hydrogenated amorphous silicon carbonitride (SiCN:H) with 39% H (modelled as Si36N22C28H54), one HF molecule, at one cell's lowest site, centred 1.75 Å from the nearest atom of the undisturbed glass, closest contact H to N 1.49 Å by rev-vdW-DF2 on r²SCAN+rVV10 geometries (remark: not checked against measurements; the glass is a bond-switching model; for the intact gas, which may also react with the glass) → dissolution energy (referenced to the free gas, negative if favorable) -0.73 eV
amorphous Si42C10O64 cell representing H-free SiOC with 9 at.% C, one H2O molecule, at one cell's lowest site, centred 2.61 Å from the nearest atom of the undisturbed glass, closest contact H to O 2.09 Å by r²SCAN+rVV10 (remark: not checked against measurements; the glass is a bond-switching model; for the intact gas, which may also react with the glass) → dissolution energy (referenced to the free gas, negative if favorable) -0.60 eV, ΔZPE of dissolution 0.09 eV
an extra In atom in amorphous sp²-bonded BN, charge +1, Fermi level at mid-gap, mean over cells' lowest sites by PBEsol on r²SCAN geometries (remark: not checked against measurements; the glass is a bond-switching model; the glass settled further in some cells) → solution energy referenced to bulk In 0.28 eV, formation energy with μ_In set to the energy of an isolated In atom -2.44 eV
TiN in Fm-3m, point defect Cl_i, most stable site, Cl taken from HCl with release of H2 by r²SCAN+rVV10 on rescaled r²SCAN geometries (remark: not checked against measurements; the small cell strains the interstitial, raising its energy) → solution energy without ZPE correction 9.36 eV, dissolution energy with r2SCAN zero-point correction 9.37 eV
hydrogenated amorphous silicon nitride (SiN:H) with 20% H (modelled as Si44N62H26), one Xe atom, at one cell's lowest site, centred 2.17 Å from the nearest atom of the undisturbed glass, closest contact Xe to H 2.53 Å by rev-vdW-DF2 on r²SCAN+rVV10 geometries (remark: not checked against measurements; the glass is a bond-switching model) → dissolution energy (referenced to the free gas, negative if favorable) 1.02 eV
hydrogenated amorphous carbon (a-C:H) with 36% H (modelled as C96H54), one NH3 molecule, at one cell's lowest site, centred 2.31 Å from the nearest atom of the undisturbed glass, closest contact H to H 2.04 Å by r²SCAN+rVV10 (remark: not checked against measurements; the glass is a bond-switching model; for the intact gas, which may also react with the glass) → dissolution energy (referenced to the free gas, negative if favorable) -0.39 eV, ΔZPE of dissolution 0.08 eV
amorphous phase of Nb2O5, one Ne atom, at one cell's lowest site, centred 2.77 Å from the nearest atom of the undisturbed glass, closest contact Ne to O 2.82 Å by r²SCAN+rVV10 (remark: not checked against measurements; a learned potential made the glass) → dissolution energy (referenced to the free gas, negative if favorable) -0.17 eV, ΔZPE of dissolution 0.02 eV
amorphous phase of Ta3N5, one H2O molecule, at one cell's lowest site, centred 2.33 Å from the nearest atom of the undisturbed glass, closest contact H to N 2.20 Å by rev-vdW-DF2 on r²SCAN+rVV10 geometries (remark: not checked against measurements; a learned potential made the glass; for the intact gas, which may also react with the glass) → dissolution energy (referenced to the free gas, negative if favorable) -0.49 eV
Ni3Al in Pm-3m, fluorine trapped by the aluminum vacancy, F next to 1 Al and 2 Ni, one Ni atom moved from its own site to a site of Al, including the vacancy's formation, F taken from F2 gas, removed Al referred to the pure element by r²SCAN+rVV10 on rescaled r²SCAN geometries (remark: not checked against measurements; run without spin, though r2SCAN would give the crystal moments) → solution energy without ZPE correction 2.17 eV, dissolution energy with r2SCAN zero-point correction 2.18 eV
hydrogenated amorphous silicon carbide (SiC:H) with 42% H (modelled as Si40C44H60), one Ar atom, at one cell's lowest site, centred 2.85 Å from the nearest atom of the undisturbed glass, closest contact Ar to H 2.86 Å by r²SCAN+rVV10 (remark: not checked against measurements; the glass is a bond-switching model) → dissolution energy (referenced to the free gas, negative if favorable) -0.30 eV, ΔZPE of dissolution 0.01 eV
Ti in P6_3/mmc, point defect Si_Ti by RPBE on r²SCAN geometries (remark: not checked against measurements) → solution energy of Si relative to bulk Si -1.36 eV
an extra Mg atom in amorphous Si2N2O, charge +1, Fermi level at mid-gap, mean over cells' lowest sites by HSE06 on r²SCAN geometries (remark: not checked against measurements; a learned potential made the glass; the guest binds to a flaw of the glass in some cells; charge or spin leaves the guest in some cells) → formation energy with μ_Mg set to the energy of an isolated Mg atom -1.64 eV
single In impurity atom in fluorosilicate glass (FSG) (SiOF) with 7% F, charge +3, Fermi level at mid-gap, mean over cells' lowest sites by PBEsol on r²SCAN geometries (remark: not checked against measurements; the glass is a bond-switching model) → solution energy referenced to bulk In 7.33 eV, formation energy with μ_In set to the energy of an isolated In atom 4.61 eV
Al3Sc in Pm-3m, iodine trapped by the scandium vacancy, I next to 3 Sc and 9 Al, one Al atom moved from its own site to a site of Sc, including the vacancy's formation, I taken from I2 gas, removed Sc referred to the pure element by r²SCAN+rVV10 on rescaled r²SCAN geometries (remark: not checked against measurements) → solution energy without ZPE correction 5.37 eV, dissolution energy with r2SCAN zero-point correction 5.38 eV
TaN in P-6m2, point defect Ag_Ta by RPBE on r²SCAN geometries (remark: not checked against measurements) → E_sol(Ag), μ_Ag = E_bulk(Ag), μ_Ta = E_bulk(Ta) 4.90 eV
an extra Ir atom in hydrogenated amorphous silicon carbonitride (SiCN:H) with 39% H, charge +1, Fermi level at mid-gap, mean over cells' lowest sites by r²SCAN (remark: not checked against measurements; the glass is a bond-switching model; the glass settled further in some cells) → solution energy referenced to bulk Ir 2.26 eV, formation energy with μ_Ir set to the energy of an isolated Ir atom -4.85 eV
Ta2C in P-3m1, point defect Ni_Ta, rich limits set by the pure elements or spontaneous vacancies, ignoring other compounds by r²SCAN (remark: not checked against measurements) → Ni impurity formation energy in the Ta-rich limit, referenced to bulk Ni 2.96 eV, Ni impurity formation energy in the C-rich limit, referenced to bulk Ni 1.86 eV
single interstitial Cu atom in a-TiSi, relaxed from the largest voids, mean over sites by RPBE on r²SCAN geometries (remark: not checked against measurements; a learned potential made the glass) → solution energy referenced to bulk Cu 0.04 eV
single interstitial Cu atom in a-Hf2Si2O5N2, charge -1, Fermi level at mid-gap, mean over cells' lowest sites by DD-PBE0 on r²SCAN geometries (remark: not checked against measurements; a learned potential made the glass) → formation energy with μ_Cu set to the energy of an isolated Cu atom -0.49 eV
Ti2N in P4_2/mnm, point defect C_i, most stable site, C taken from diamond by RPBE on rescaled r²SCAN geometries (remark: not checked against measurements; the lowest interstitial has a host atom off its site, which may take a high barrier to reach; in the undisturbed crystal it would dissolve less, bind to vacancies much more strongly and perhaps move faster) → solution energy without ZPE correction -0.41 eV
OSG (SiCOH) with two methyl groups per three Si atoms (modeled as Si27C18O45H54), one H2 molecule, at one cell's lowest site, centred 3.07 Å from the nearest atom of the undisturbed glass, closest contact H to O 2.88 Å by rev-vdW-DF2 on r²SCAN+rVV10 geometries (remark: not checked against measurements; the glass is a bond-switching model) → dissolution energy (referenced to the free gas, negative if favorable) -0.14 eV
amorphous Si46N32C26H28 (SiCN:H, [H] = 21 at.%), one N2 molecule, at one cell's lowest site, centred 2.57 Å from the nearest atom of the undisturbed glass, closest contact N to H 2.60 Å by r²SCAN on r²SCAN+rVV10 geometries (remark: not checked against measurements; the glass is a bond-switching model; for the intact gas, which may also react with the glass) → dissolution energy (referenced to the free gas, negative if favorable) -0.03 eV
Pd in Fm-3m, point defect O_i, most stable site, O next to 4 Pd, O taken from H2O with release of H2 by RPBE on rescaled r²SCAN geometries (remark: the same calculation in r2SCAN missed its lab check on heats of solution; run without spin, though r2SCAN would give the crystal moments) → solution energy without ZPE correction 3.31 eV, dissolution energy with r2SCAN zero-point correction 3.11 eV
TiAlN2 in I4_1/amd, point defect Si_N, an ordered alloy by PBEsol on r²SCAN geometries (remark: not checked against measurements) → E_sol(Si) vs. bulk Si and N2 8.28 eV